First-principles data

crystal  space group  system  functional  remark  result  observed
zinc-blende InAs  F-43m  -  PBEsol  -  a-axis lattice constant 6.088 angstrom; density ρ 5.585 g/cm³; mean nearest-neighbour distance 2.636 angstrom; min. As–1NN distance 2.636 angstrom; longest As bond length in the first coordination shell 2.636 angstrom  a = 6.058 Å (cubic), density = 5.68 g/cm³ (300 K)
rhombohedral FeRu  R-3m, no. 166  -  AM05  not the ground state  volume per atom 11.9 Å³ per atom  -
tetragonal Cu6TaNbTe8  P-42m, no. 111  biaxially strained by +1.6% in the (110) plane  PBEsol  -  lattice strain Δd/d0 of the (110) planes -0.914 %  -
trigonal GeBi2Sb2S7  P3m1, no. 156  -  rev-vdW-DF2  -  calculated bandgap energy 0.47 eV  -
cubic Hg2O (mercury(I) oxide)  Pn-3m, no. 224  -  r2SCAN  doubtful  DOS near EF (about ±0.2 eV) 0.277 states/eV per atom  -
alpha-cesium lead bromide  -  uniaxially strained by +1.5% along [110]  LAK  -  calculated Eg^dir 2.376 eV  -
Hf2Ti2VN5  I4mm  -  PW91  -  calculated bandgap energy 0.00 eV  -
rhombohedral Sn2Pb3CGe4  R3m, no. 160  -  PET-MAD-S 1.6 (machine-learned potential)  -  lowest optical phonon frequency at Γ (imaginary shown as negative) 25.12 cm-1  -